DFT results

Crystal & Case & Theory & Remark & Quadrupole coupling C_Q of ¹⁷O [MHz] \\
\hline
amorphous InGaZnO4 & O atom (bonded to 1 In, 1 Ga and 2 Zn; 3.90 Å from the defect) at interstitial H (charge -1; as H on metal; nearest metals Zn at 1.7 Å, Zn at 1.8 Å, Ga at 3.0 Å, Ga at 3.0 Å and Zn at 3.2 Å) & HSE06 on r2SCAN geometries & such values missed their lab check; a learned potential made the glass; usually not the lowest form at this charge; the sign means little, as η is near 1 & -1.53 \\